Simulation summary

Task: estimate the ωB97M-V//ωB97X-D3(BJ) result for gaseous SnMeBr3 (name: tribromo(methyl)tin) (remark: not checked against measurements).
Answer: vertical ionization potential 10.59 eV, adiabatic ionisation energy 9.84 eV, VEA 0.58 eV, EA_ad 1.94 eV and vertical detachment energy (VDE) of the anion 3.12 eV

Q: What does r2SCAN-D4//ωB97X-D3(BJ) give for gaseous RhMe(CO)2 (name: dicarbonyl(methyl)rhodium) (remark: not checked against measurements)?
A: The vertical ionization potential is 8.48 eV, the adiabatic ionisation energy is 8.08 eV, the VEA is 1.05 eV, the EA_ad is 1.49 eV and the vertical detachment energy (VDE) of the anion is 1.86 eV.

Q: What does CCSD(T)//ωB97X-D3(BJ) give for gaseous VF (name: vanadium monofluoride) (remark: not checked against measurements)?
A: The vertical ionization potential is 7.42 eV, the adiabatic ionisation energy is 7.37 eV, the VEA is 1.01 eV, the EA_ad is 1.04 eV and the vertical detachment energy (VDE) of the anion is 1.07 eV.

Q: What does ωB97M-V//ωB97X-D3(BJ) give for gaseous AuCl(PF3) (name: chloro(trifluorophosphine)gold) (remark: not checked against measurements)?
A: The vertical ionization potential is 10.35 eV, the adiabatic ionisation energy is 10.20 eV, the VEA is 0.23 eV, the EA_ad is 0.97 eV and the vertical detachment energy (VDE) of the anion is 3.67 eV.

Q: What does r2SCAN-D4//ωB97X-D3(BJ) give for gaseous AlMe3(OMe2) (name: (dimethyl ether)trimethylaluminium) (remark: not checked against measurements)?
A: The vertical ionization potential is 8.45 eV, the adiabatic ionisation energy is 7.61 eV, the AEA (anion consists of loosely bound fragments) is 0.83 eV and the VDE of the anion (dissociated into weakly bound fragments) is 3.48 eV.

Task: estimate the r2SCAN-D4//ωB97X-D3(BJ) result for gaseous InF3 (name: indium trifluoride) (remark: not checked against measurements).
Answer: vertical ionization potential 13.02 eV, adiabatic ionisation energy 12.57 eV, VEA 1.48 eV, EA_ad 2.56 eV and vertical detachment energy (VDE) of the anion 3.54 eV

Task: estimate the B2GP-PLYP-D3(BJ)//ωB97X-D3(BJ) result for gaseous Mo(iPrCp)2 (name: bis(isopropylcyclopentadienyl)molybdenum).
Answer: vertical ionization potential 5.78 eV

Task: estimate the B2GP-PLYP-D3(BJ)//ωB97X-D3(BJ) result for gaseous SiH2(OiPr) (name: dihydrido(isopropoxo)silicon) (remark: not checked against measurements).
Answer: vertical ionization potential 7.78 eV, adiabatic ionisation energy 6.71 eV, VEA 0.43 eV, EA_ad 1.17 eV and vertical detachment energy (VDE) of the anion 1.90 eV

Task: estimate the CCSD(T)//ωB97X-D3(BJ) result for gaseous GaMe2(SH) (name: dimethyl(sulfanyl)gallium) (remark: not checked against measurements).
Answer: vertical ionization potential 9.62 eV, adiabatic ionisation energy 9.03 eV, EA_ad 0.21 eV and vertical detachment energy (VDE) of the anion 1.15 eV

Q: What does r2SCAN-D4//ωB97X-D3(BJ) give for gaseous GeMe2Br2 (name: dibromodimethylgermane) (remark: not checked against measurements)?
A: The vertical ionization potential is 9.54 eV, the adiabatic ionisation energy is 9.35 eV, the EA_ad is 1.05 eV and the vertical detachment energy (VDE) of the anion is 2.65 eV.

Task: estimate the B2GP-PLYP-D3(BJ)//ωB97X-D3(BJ) result for gaseous AuMe3 (name: trimethylgold) (remark: not checked against measurements).
Answer: vertical ionization potential 8.50 eV, adiabatic ionisation energy 8.07 eV, VEA 0.86 eV, EA_ad 1.19 eV and vertical detachment energy (VDE) of the anion 1.49 eV

Q: What does PBE0-D3(BJ)//ωB97X-D3(BJ) give for gaseous RuCl2 (name: ruthenium dichloride) (remark: not checked against measurements)?
A: The vertical ionization potential is 9.93 eV, the adiabatic ionisation energy is 9.65 eV, the VEA is 2.42 eV, the EA_ad is 2.48 eV and the vertical detachment energy (VDE) of the anion is 2.56 eV.

Q: What does ωB97M-V//ωB97X-D3(BJ) give for gaseous GeF4(NH3) (name: amminetetrafluorogermanium) (remark: not checked against measurements)?
A: The vertical ionization potential is 13.23 eV, the adiabatic ionisation energy (cation relaxes to weakly associated fragments) is 10.44 eV, the AEA (anion consists of loosely bound fragments) is 1.06 eV and the VDE of the anion (dissociated into weakly bound fragments) is 4.00 eV.

Task: estimate the ωB97M-V//ωB97X-D3(BJ) result for gaseous AlH2(NMe3) (name: dihydrido(trimethylamine)aluminium) (remark: not checked against measurements).
Answer: vertical ionization potential 5.98 eV, adiabatic ionisation energy 5.07 eV, EA_ad 0.36 eV and vertical detachment energy (VDE) of the anion 0.70 eV

Q: What does B2GP-PLYP-D3(BJ)//ωB97X-D3(BJ) give for gaseous Pt(CO)2(PH3) (name: dicarbonyl(phosphine)platinum) (remark: not checked against measurements)?
A: The vertical ionization potential is 8.57 eV, the adiabatic ionisation energy is 7.80 eV, the VEA is 0.54 eV, the EA_ad is 0.76 eV and the vertical detachment energy (VDE) of the anion is 0.84 eV.

Task: estimate the ωB97M-V//ωB97X-D3(BJ) result for gaseous Cd(OH) (name: hydroxocadmium) (remark: not checked against measurements).
Answer: vertical ionization potential 8.32 eV, adiabatic ionisation energy 8.26 eV, VEA 1.60 eV, EA_ad 1.73 eV and vertical detachment energy (VDE) of the anion 1.87 eV